With PBE+D3(BJ), we obtain for ordered In0.5Ga0.5Se [R3m] (+3% equibiaxial strain in (0001)) a cell volume per atom of 27.7 Å^3/atom. With PBE+D3(BJ), we obtain for α-PbO a conduction-band effective mass of 0.31 m0. Calculations on Ni3TeO6 [R3] (-1% equibiaxial strain in (0001)) with GGA-PBEsol (remark: doubtful: the gap is so narrow that the bands may be inverted) yield a hole effective mass (harmonic mean over directions) of 2.514 m0. Calculations on VReS4 [P-6m2] (-1.5% equibiaxial strain in (0001)) with PBE+D3(BJ) yield a cell volume per atom of 15.8 Å^3/atom. With r²SCAN, we obtain for a sheet of HfW2S3Se3 (remark: doubtful) an ionization potential (IP) of 5.86 eV. Calculations on WN [P63mc] with r²SCAN yield a unit-cell parameter a of 2.899 angstrom, a lattice parameter c of 6.421 angstrom, a ρ of 14.06 g cm⁻³ and a ⟨dNN⟩ of 1.992 angstrom. Experimentally, WN (phase not stated) has a density of 15940 kg/m³. With r²SCAN, we obtain for ZnO (-0.8% equibiaxial strain in (0001)) a calculated direct gap Eg,dir of 1.228 eV. Experiment gives unstrained ZnO (wurtzite, P63mc) a band gap of 3.37 eV (bulk). With MACE-MPA-0 (machine-learned potential), we obtain for ordered Mg0.5Zn0.5O [P-6m2] a cell volume per atom of 11.5 Å^3/atom.